Calculated properties

Calculations on the etch step (*O)2SiF(OH) + HCl(g) → (*O)2SiClF + H2O(g) (HCl replacing OH) on α-quartz SiO2(0001) surface with 9.7 geminal OH groups per nm² (1.44 nm² surface cell) with rev-vdW-DF2//r²SCAN+rVV10 (remark: r2SCAN+rVV10 missed its lab check on barriers) yield an Ea (from the adsorbed state) of 1.12 eV, a TS energy relative to isolated reactants of 0.83 eV, a backward barrier from the surface-bound products of 0.66 eV and an overall energy barrier (largest increase from any state to a subsequent one, including desorption) of 1.16 eV.
With HSE06, we obtain for a Si dangling bond (backed by three N) with added Br near the interface of SiO2 on Si3N4 (2.0 Å deep in a-Si3N4, measured from interface 1) (remark: one site in one model; the site was built around H, so may be tight; a lower structure may be missing; not checked against measurements) an Eb(Br) at constant q = 0 (vs. free Br atom, Eb > 0 means bound) of 3.58 eV, an E_bind of Br (isolated-atom reference, positive = stable against loss of the atom), EF at the amorphous Si3N4 VBM of 2.48 eV, a binding energy of Br relative to a free Br atom (positive if bound), Fermi level at midgap of amorphous Si3N4 of 3.58 eV and an energy gain on capture of a free Br atom (positive if bound), Fermi level at the a-Si3N4 conduction band minimum of 1.92 eV.
Calculations on the reaction N-H* + Mo(NMe2)4 → N-Mo(NMe2)3* + HNMe2 (Mo(NMe2)4 = tetrakis(dimethylamido)molybdenum) at a full inhibitor layer of acetic acid (bound by AcOH + NH2* → C2H3O2* + NH3; 4.3 per nm²) on amorphous Si3N4 with 4.3 NH2 and 4.3 NH per nm² (1.16 nm² cell, gas at 10 Pa) with transition-state theory on rev-vdW-DF2//r²SCAN+rVV10 (remark: not checked against measurements; its edge-sharing tetrahedra may be unusually reactive; its electronic state is in doubt; one patch of a glass that a learned potential made; the slab has a lower form; with estimated vibrations) yield a log10 of the reverse rate constant in s⁻¹ at 250 °C of 10.1.
With rev-vdW-DF2, we obtain for CH4_ads on rhodium (211) (remark: this method missed its lab check) an E_ads (negative if bound) of -0.24 eV.
With r²SCAN with semicore states, we obtain for an O atom (bonded to 3 In at 2.05 to 2.19 Å) in In2O3 in the amorphous state (melt-quench model no. 2, without defects) (remark: such values missed their lab check; a learned potential made the glass) a NQCC C_Q for ¹⁷O of 3.05 MHz.
Calculations on P substituting for As at the (111) coherent twin boundary in BAs (boron arsenide) [F-43m] (rotation twin, charge state 0, relative to the same site in the bulk) with PBEsol on rescaled r²SCAN geometries (VASP) (remark: not checked against measurements) yield a segregation energy in a hexagonally stacked layer 1.1 Å from the fault centre towards the cation face of 0.035 eV, a site energy E_site in cubic (ABC) stacking at a distance of 1.7 Å from the central plane of the fault in the anion-face direction of 0.000 eV and a site energy ΔE in a cubic stacking environment, 3.8 Å from the centre of the planar defect towards the cation-terminated face of -0.001 eV.
Calculations on tetragonal (P42/nmc) Hf0.5Zr0.5O2 co-doped with La on 6.25% and Ge on 3.12% of the cation sites, with compensating vacancies on 1.56% of the O sites (fully relaxed Zr15Hf14La2GeO63 supercell, one special quasi-random structure) with HSE06 (remark: the same calculation in r2SCAN+rVV10 missed its lab check) yield an average clamped static dielectric constant of 41.5, a smallest principal static relative permittivity, strain-clamped of 21.8, an intermediate principal static dielectric constant (strain-clamped) of 44.1 and a highest principal static relative permittivity at constant strain of 58.5.
With r2SCAN, we obtain for γ-titanium aluminide [P4/mmm] (r2SCAN-relaxed structure) an average Fermi velocity of 4.65 ×10⁵ m/s.
With TASK on r²SCAN+rVV10 geometries, we obtain for a short-circuited Al(111)/wurtzite Al0.67Sc0.33N(0001)/Al(111) capacitor (8 cation planes thick, ordered alloy with zigzag chains of the rarer cation, fcc Al strained to fit the film, abrupt single-domain model, with 1 N removed and 1 O added for each outermost cation at its top interface, polarized toward the top interface) (remark: the same calculation in HSE06 missed its lab check; an electrode reconstructed; carriers spilled into the film in r2SCAN+rVV10, so barriers and fields reflect a pinned band edge, not the interface) an electron barrier Φe at the interface with negative bound polarization charge of 1.00 eV, a Φn (P pointing toward the interface) of -0.40 eV, a Schottky barrier for holes ΦBp (P away from the contact) of 2.65 eV and a hole barrier Φh at the interface with positive bound polarization charge of 4.04 eV.
With ωB97M-V/SMD//B3LYP-D4, we obtain for the second intermediate in the aqueous cleavage of the Ge-O bond of Ge(OH)3-OGe(OH)3 (a cluster model of GeO2) by water (3 further explicit waters, in pure water, associative path; at this point: adduct) a Ge-O WBO (bond to leaving group) of 0.55, an IAO atomic charge at the Ge centre of 1.72 e and an IAO partial charge of the leaving oxygen atom of -0.96 e.
With r²SCAN + SOC + Boltzmann transport with a constant mean free path, we obtain for Heusler ScCu2In (r2SCAN-relaxed structure) (remark: the same calculation in r2SCAN missed its lab check; the mean Hall coefficient's sign depends on the scattering that is assumed) a low-field Hall coefficient R0 at T = 295 K of 1.59 ×10⁻¹⁰ m³/C.
Calculations on centrosymmetric orthorhombic (Pbcn) HfO2 with Co dopants on 9.38% of the metal sites and dopant-compensating vacancies on 4.69% of the O sites (fully relaxed Hf29Co3O61 supercell, one special quasi-random structure) with PBEsol (remark: not checked against measurements) yield a shortest pseudocubic lattice parameter of 4.906 Å, an intermediate pseudocubic lattice parameter of 5.195 Å and a pseudocubic long-axis length of 5.685 Å.